Formula; Symmetry; Method; Result
AgMgF3; R-3; HSE06; calculated energy band gap 3.99 eV
CuNbSe2; P21/m; r²SCAN; "absorptive part of the interband relative permittivity at 3 eV 11; absorptive part of the interband relative permittivity at 5 eV 8.5"
SnW2O8; P2/c; r²SCAN; K0 118 GPa
CaMnO(BO3); Pnma; r2SCAN+U; "magnitude of CQ(Mn) 24.0 MHz; highest-frequency Mn NQR line 6.81 MHz; electric field gradient (EFG) Vzz at boron nuclei 2.67 ×10²¹ V/m²; quadrupole asymmetry parameter for boron 0.08; magnitude of CQ(B) 2.62 MHz; highest-frequency B NQR line 1.31 MHz"
Sc2CoAs; Amm2; r²SCAN; "magnitude of CQ(As) 38.1 MHz; highest-frequency As NQR line 19.5 MHz"
PdPtAg2; P63/mmc; r²SCAN; "R(450 nm) 52 %; R(550 nm) 58 %; R(633 nm) 63 %; R(650 nm) 64 %"
Cs4AgIBr2; P2/m; r2SCAN+rVV10; heat of formation -1.38 eV/atom
V8CN2; C2/m; r²SCAN; heat of formation -0.68 eV/atom